First-principles data

| crystal | space group | theory | remark | ΔH_f [eV/atom] |
|---|---|---|---|---|
| intermetallic La4AlGa3 | Cm, monoclinic | GGA-PBEsol | - | -0.52 |
| gallium aluminum phosphide Ga3AlP4 | Pmm2, orthorhombic | r²SCAN+D3(BJ) | doubtful: it includes the strain energy of another functional's geometry | -0.57 |
| LuMgNO | P4/mmm, tetragonal | r²SCAN | - | -2.42 |
| Pb2ZnBeSb3P | P1, triclinic | GGA-PBEsol | - | 0.11 |
| strontium lead molybdenum oxide SrPbMo2O8 | I-4, tetragonal | LDA | doubtful: it includes the strain energy of another functional's geometry | -2.48 |
| zinc aluminum boride ZnAl2B6 | P6/mmm, hexagonal | rSCAN | - | 0.02 |
| NiPt2 | I4/mmm | HSE | - | -0.31 |
| Cu3Au-type Ir3Hf | - | RPA@r²SCAN | - | -0.82 |
| W2VCN2 | C2, monoclinic | LDA | doubtful: it includes the strain energy of another functional's geometry | -0.82 |
| HgMg2S2Te | P3m1 | GGA-PBEsol | - | -0.85 |
| HfZrGe2 | R-3m | PET-MAD-S 1.6 (machine-learned potential) | - | -0.71 |
| intermetallic Ir2InSn | P4/mmm, tetragonal | HSE | - | -0.17 |
| indium gallium aluminum phosphide InGa3Al2P6 | P3m1, trigonal | GGA-PBEsol | - | -0.41 |
| zirconium tantalum gallium carbide ZrTaGaC | P-3m1, trigonal | GGA-PBEsol | - | -0.69 |
| scandium gallium aluminum nitride Sc4GaAlN6 | Amm2, orthorhombic | r²SCAN+rVV10 | doubtful: it includes the strain energy of another functional's geometry | -1.73 |
| Mo2O2Br7Cl | P1, triclinic | HSE06+D3(BJ) | - | -0.99 |